NiAs-type barium oxide | r²SCAN, without spin-orbit coupling, over all directions | electron band mass: 0.54 m_0; vs measured: BaO (phase not stated): electron mass 0.86 m_e (500 to 700 K, polaron, Hall mobility)